formula; space group; functional; result
IrBiTe; P21/c, No. 14; r²SCAN+rVV10; "imaginary dielectric function ε_2 (interband only) at 3 eV 21; imaginary dielectric function ε_2 (interband only) at 5 eV 11"
Zn3Pd4Ni; P4/mmm, No. 123; r2SCAN meta-GGA; "imaginary dielectric function ε_2 (interband only) at 0.5 eV 63; imaginary dielectric function ε_2 (interband only) at 0.75 eV 52; imaginary dielectric function ε_2 (interband only) at 1 eV 38; imaginary dielectric function ε_2 (interband only) at 1.25 eV 26; imaginary dielectric function ε_2 (interband only) at 1.5 eV 23; imaginary dielectric function ε_2 (interband only) at 2 eV 18"
Ga9Zr2Mg; P4/mmm, No. 123; r2SCAN meta-GGA; "imaginary dielectric function ε_2 (interband only) at 3 eV 17; imaginary dielectric function ε_2 (interband only) at 5 eV 8.0"
ordered NbW0.5Mo0.5; F-43m, No. 216; r2SCAN meta-GGA; "imaginary dielectric function ε_2 (interband only) at 0.5 eV 43; imaginary dielectric function ε_2 (interband only) at 0.75 eV 35; imaginary dielectric function ε_2 (interband only) at 1 eV 27; imaginary dielectric function ε_2 (interband only) at 1.25 eV 21; imaginary dielectric function ε_2 (interband only) at 1.5 eV 26; imaginary dielectric function ε_2 (interband only) at 2 eV 24"
PdRhMg4Ge2; P-6m2, No. 187; r2SCAN meta-GGA; "imaginary dielectric function ε_2 (interband only) at 0.5 eV 15; imaginary dielectric function ε_2 (interband only) at 0.75 eV 25; imaginary dielectric function ε_2 (interband only) at 1 eV 17; imaginary dielectric function ε_2 (interband only) at 1.25 eV 14; imaginary dielectric function ε_2 (interband only) at 1.5 eV 14; imaginary dielectric function ε_2 (interband only) at 2 eV 19"
Zn8Mg3Ca; P3m1, No. 156; r2SCAN meta-GGA; "imaginary dielectric function ε_2 (interband only) at 3 eV 11; imaginary dielectric function ε_2 (interband only) at 5 eV 2.6"
SnZrLi2Se4; P2/m, No. 10; r2SCAN meta-GGA; "imaginary dielectric function ε_2 (interband only) at 3 eV 7.3; imaginary dielectric function ε_2 (interband only) at 5 eV 13"
Cu3RhY2; Fmmm, No. 69; r2SCAN meta-GGA; "imaginary dielectric function ε_2 (interband only) at 3 eV 12; imaginary dielectric function ε_2 (interband only) at 5 eV 5.6"
TaTe4; P4/mcc, No. 124; r²SCAN+rVV10; "imaginary dielectric function ε_2 (interband only) at 3 eV 14; imaginary dielectric function ε_2 (interband only) at 5 eV 9.3"
Zn2Pd9Y; P4/mmm, No. 123; r2SCAN meta-GGA; "imaginary dielectric function ε_2 (interband only) at 0.5 eV 111; imaginary dielectric function ε_2 (interband only) at 0.75 eV 45; imaginary dielectric function ε_2 (interband only) at 1 eV 27; imaginary dielectric function ε_2 (interband only) at 1.25 eV 20; imaginary dielectric function ε_2 (interband only) at 1.5 eV 19; imaginary dielectric function ε_2 (interband only) at 2 eV 19"
Te3Se; Cmmm, No. 65; r²SCAN+rVV10; "imaginary dielectric function ε_2 (interband only) at 0.5 eV 99; imaginary dielectric function ε_2 (interband only) at 0.75 eV 34; imaginary dielectric function ε_2 (interband only) at 1 eV 15; imaginary dielectric function ε_2 (interband only) at 1.25 eV 8.2; imaginary dielectric function ε_2 (interband only) at 1.5 eV 5.0; imaginary dielectric function ε_2 (interband only) at 2 eV 2.5"
PtTa2Se4S2; C2/m, No. 12; r²SCAN+rVV10; "imaginary dielectric function ε_2 (interband only) at 3 eV 8.8; imaginary dielectric function ε_2 (interband only) at 5 eV 11"
PdMg11Ba; C2/m, No. 12; r2SCAN meta-GGA; "imaginary dielectric function ε_2 (interband only) at 3 eV 5.7; imaginary dielectric function ε_2 (interband only) at 5 eV 1.6"
BaMgIn2; R-3m; r2SCAN meta-GGA; "imaginary dielectric function ε_2 (interband only) at 0.5 eV 23; imaginary dielectric function ε_2 (interband only) at 0.75 eV 34; imaginary dielectric function ε_2 (interband only) at 1 eV 30; imaginary dielectric function ε_2 (interband only) at 1.25 eV 33; imaginary dielectric function ε_2 (interband only) at 1.5 eV 27; imaginary dielectric function ε_2 (interband only) at 2 eV 14"
Ir2NiV; P4/mmm, No. 123; r2SCAN meta-GGA; "imaginary dielectric function ε_2 (interband only) at 0.5 eV 51; imaginary dielectric function ε_2 (interband only) at 0.75 eV 62; imaginary dielectric function ε_2 (interband only) at 1 eV 63; imaginary dielectric function ε_2 (interband only) at 1.25 eV 55; imaginary dielectric function ε_2 (interband only) at 1.5 eV 60; imaginary dielectric function ε_2 (interband only) at 2 eV 53"
ordered SrIn1.5Al0.5; Cm, No. 8; r2SCAN meta-GGA; "imaginary dielectric function ε_2 (interband only) at 3 eV 16; imaginary dielectric function ε_2 (interband only) at 5 eV 3.5"
GaRuNiMg; Pmmm, No. 47; r2SCAN meta-GGA; "imaginary dielectric function ε_2 (interband only) at 0.5 eV 35; imaginary dielectric function ε_2 (interband only) at 0.75 eV 28; imaginary dielectric function ε_2 (interband only) at 1 eV 23; imaginary dielectric function ε_2 (interband only) at 1.25 eV 20; imaginary dielectric function ε_2 (interband only) at 1.5 eV 21; imaginary dielectric function ε_2 (interband only) at 2 eV 18"
Mg2LaGe2; P4/mmm, No. 123; r2SCAN meta-GGA; "imaginary dielectric function ε_2 (interband only) at 3 eV 13; imaginary dielectric function ε_2 (interband only) at 5 eV 8.0"
Zr3Hf3Sc; P63/m, No. 176; r2SCAN meta-GGA; "imaginary dielectric function ε_2 (interband only) at 3 eV 17; imaginary dielectric function ε_2 (interband only) at 5 eV 6.5"
CuLaSi2; Cmcm, No. 63; r2SCAN meta-GGA; "imaginary dielectric function ε_2 (interband only) at 0.5 eV 58; imaginary dielectric function ε_2 (interband only) at 0.75 eV 47; imaginary dielectric function ε_2 (interband only) at 1 eV 31; imaginary dielectric function ε_2 (interband only) at 1.25 eV 26; imaginary dielectric function ε_2 (interband only) at 1.5 eV 27; imaginary dielectric function ε_2 (interband only) at 2 eV 20"
NbTi2P; Cmcm, No. 63; r2SCAN meta-GGA; "imaginary dielectric function ε_2 (interband only) at 0.5 eV 84; imaginary dielectric function ε_2 (interband only) at 0.75 eV 63; imaginary dielectric function ε_2 (interband only) at 1 eV 46; imaginary dielectric function ε_2 (interband only) at 1.25 eV 32; imaginary dielectric function ε_2 (interband only) at 1.5 eV 26; imaginary dielectric function ε_2 (interband only) at 2 eV 21"
Ag4NiLa5; P4/mmm, No. 123; r2SCAN meta-GGA; "imaginary dielectric function ε_2 (interband only) at 0.5 eV 54; imaginary dielectric function ε_2 (interband only) at 0.75 eV 26; imaginary dielectric function ε_2 (interband only) at 1 eV 18; imaginary dielectric function ε_2 (interband only) at 1.25 eV 16; imaginary dielectric function ε_2 (interband only) at 1.5 eV 15; imaginary dielectric function ε_2 (interband only) at 2 eV 14"
PdMg2Ba2; C2/c, No. 15; r2SCAN meta-GGA; "imaginary dielectric function ε_2 (interband only) at 3 eV 7.4; imaginary dielectric function ε_2 (interband only) at 5 eV 2.8"
Y5Pd4Cu; P4/mmm; r2SCAN meta-GGA; "imaginary dielectric function ε_2 (interband only) at 3 eV 5.5; imaginary dielectric function ε_2 (interband only) at 5 eV 11"
TiCoNiSi; F-43m; r2SCAN meta-GGA; "imaginary dielectric function ε_2 (interband only) at 3 eV 19; imaginary dielectric function ε_2 (interband only) at 5 eV 13"
ZnRh5Mg2B2; P4/mbm, No. 127; r2SCAN meta-GGA; "imaginary dielectric function ε_2 (interband only) at 3 eV 11; imaginary dielectric function ε_2 (interband only) at 5 eV 7.4"
BaPd2InGa; P4/nmm; r2SCAN meta-GGA; "imaginary dielectric function ε_2 (interband only) at 0.5 eV 80; imaginary dielectric function ε_2 (interband only) at 0.75 eV 53; imaginary dielectric function ε_2 (interband only) at 1 eV 40; imaginary dielectric function ε_2 (interband only) at 1.25 eV 27; imaginary dielectric function ε_2 (interband only) at 1.5 eV 20; imaginary dielectric function ε_2 (interband only) at 2 eV 12"
GaCu15; P4/mmm, No. 123; r2SCAN meta-GGA; "imaginary dielectric function ε_2 (interband only) at 0.5 eV 56; imaginary dielectric function ε_2 (interband only) at 0.75 eV 26; imaginary dielectric function ε_2 (interband only) at 1 eV 13; imaginary dielectric function ε_2 (interband only) at 1.25 eV 6.4; imaginary dielectric function ε_2 (interband only) at 1.5 eV 3.6; imaginary dielectric function ε_2 (interband only) at 2 eV 6.8"
InPt3Y2Si4; P-4m2, No. 115; r2SCAN meta-GGA; "imaginary dielectric function ε_2 (interband only) at 0.5 eV 51; imaginary dielectric function ε_2 (interband only) at 0.75 eV 25; imaginary dielectric function ε_2 (interband only) at 1 eV 20; imaginary dielectric function ε_2 (interband only) at 1.25 eV 15; imaginary dielectric function ε_2 (interband only) at 1.5 eV 14; imaginary dielectric function ε_2 (interband only) at 2 eV 15"
Al4CuNi5; P4/mmm, No. 123; r2SCAN meta-GGA; "imaginary dielectric function ε_2 (interband only) at 0.5 eV 43; imaginary dielectric function ε_2 (interband only) at 0.75 eV 23; imaginary dielectric function ε_2 (interband only) at 1 eV 22; imaginary dielectric function ε_2 (interband only) at 1.25 eV 19; imaginary dielectric function ε_2 (interband only) at 1.5 eV 16; imaginary dielectric function ε_2 (interband only) at 2 eV 10"
Sn2MgY; P4/mmm, No. 123; r2SCAN meta-GGA; "imaginary dielectric function ε_2 (interband only) at 3 eV 12; imaginary dielectric function ε_2 (interband only) at 5 eV 8.6"
SrCaFeO4; I4mm; r²SCAN+U; "imaginary dielectric function ε_2 (interband only) at 0.5 eV 3.6; imaginary dielectric function ε_2 (interband only) at 0.75 eV 2.4; imaginary dielectric function ε_2 (interband only) at 1 eV 1.9; imaginary dielectric function ε_2 (interband only) at 1.25 eV 1.1; imaginary dielectric function ε_2 (interband only) at 1.5 eV 0.97; imaginary dielectric function ε_2 (interband only) at 2 eV 1.2"